PET-OMAD-S (machine-learned potential) run on In3As2Sb (I-4m2) finished: cell volume per atom = 30.3 Å^3/atom
DFT-PBE run on rock-salt ScAs (Fm-3m), -2.4% biaxial strain in the (001) plane finished: DOS near EF (about ±0.2 eV) = 0.135 states/eV per atom, intraband plasma frequency ωp (isotropic average) = 3.299 eV, in-plane Drude plasma frequency = 3.354 eV, c-axis unscreened plasma energy = 3.186 eV, orientationally averaged ρλ figure of merit = 34.76 10⁻¹⁶ Ω m², in-plane ρ0 × λ (⊥ c) = 33.68 10⁻¹⁶ Ω m²